Calculations on rhombohedral Ni3TeO6 (R-3) with r2SCAN+U yield an unsigned on-site spin magnetic moment (Ni, w/ SOC) of 1.69 Bohr magnetons.

Calculations on hexagonal HfTiSn (P-62m) with r²SCAN yield a λ at the reflectance dip of 520 nm and a reflectance at the dip of 40 %.